{"formula": "Sc8Rh4Co2NiPd", "sg": "P2/m", "xc": "DFT (LDA)", "remark": "doubtful: it includes the strain energy of another functional's geometry", "mixing enthalpy with respect to R-3m Sc4Rh2CoPd and R-3m Sc4Rh2CoNi [meV atom⁻¹]": 0.182}